compound & space group & case & method & remark & result \\
\hline
CaRuO3 & - & thin film exposing the (001) face, about 8 Å thick & HSE06 & - & theoretical band gap 0.00 eV \\
monoclinic Na4AlGaF10 & C2/m, #12 & - & SevenNet-0+D3(BJ) (machine-learned potential) & - & S-wave velocity of the polycrystalline material 2.866 km s⁻¹; Debye temperature from elastic constants 406.7 K \\
CoCu5Al & I4mm & (100) surface, 5.2 Å film & PBEsol & doubtful: the cells may differ in a second way, such as a distortion that only some of them made, so their differences needn't come from the stated change & DOS near EF (about ±0.2 eV) 0.628 states/eV per atom; spin polarization P close to the Fermi level -27.08 %; maximum site-projected spin moment 1.569 μB \\
Ca2AgGaN & P21/m & (001) surface, 7.4 Å film & r2SCAN & - & mean nearest-neighbor separation 2.320 Å; geometric slab thickness excluding atomic radii 5.056 Å; minimum atomic pair distance r_min 1.930 Å \\